DFT results

| Crystal | Symmetry | System | Method | Remark | Result | observed |
|---|---|---|---|---|---|---|
| Y2Pd4ZnSi3 | #115 | Zn-site Ag, 1 in 4 | DFT (LDA) | doubtful: it includes the strain energy of another functional's geometry | substitution energy E_sub 1.06 eV | - |
| TiS2 | #136 | - | DFT (LDA) | - | calculated bandgap energy 0.00 eV | TiS2 (C6 (CdI2 type), P-3m1): optical gap 0.7 eV (298 K, near-stoichiometric, slightly Ti-rich) |